F$\bar{4}$3m CdSe(110)/P$\bar{4}$m2 CdZnTe$_{2}$(112) [zincblende (110)] stack by r2SCAN+rVV10 => work of separation 0.869 J/m², shortest distance across 2.46 Å, interface dipole -0.0155 eV
amorphous Al$_{0.9}$In$_{0.1}$O$_{0.91}$N$_{0.39}$/4H-SiC by dielectric-dependent PBE0 (remark: a learned potential made the glass) => calculated insulator gap 4.50 eV